Crystal & Case & Functional & Remark & Rigid-band Fermi energy measured downward from the valence band edge of the dopant-free host at matched hole density [eV] & D(E$_F$) for rigid bands of the pure host at matched hole density [per eV per cm³] \\
\hline
crystalline GaAlAs$_2$ (P-4m2) with 3.4×10²⁰ cm⁻³ of Mg impurities at 3.12% Al-site occupancy & neutral dopants arranged periodically in an ordered alloy, fixed undoped r2SCAN cell, without spin-orbit interaction & TASK on r2SCAN geometries & not checked against measurements & 0.126 & 4.5e+21 \\